MACE-MPA-0 (machine-learned potential) predicts that a neutral Mg-on-Tl antisite (site 1 of 2) in Mg3Hf3Tl2 (Amm2) (32-atom cell, from the pure elements) has a formation energy of 0.48 eV.
DFT (PBE) gives Ag substituting for In (site 1 of 3) in Pt2In3Sn (R3m) (8.33% Ag) an a-axis lattice constant of 4.582 Å, a c-axis lattice parameter of 22.44 Å, an average nearest-neighbor distance at the 4-coordinate dopant site of 2.844 Å and a relative change in volume per atom of -0.993 %.
SCAN predicts that the (11-20) surface plane of trigonal CdMgSe<sub>2</sub> (P3m1) (film thickness 8.6 Å) has a calculated energy band gap of 2.44 eV.
TPSS predicts that Ni<sub>Ir</sub> in cubic IrSi (P2<sub>1</sub>3) (1/16 substitution) (remark: doubtful: it includes the strain energy of another functional's geometry) has a substitution energy E<sub>sub</sub> of 0.16 eV.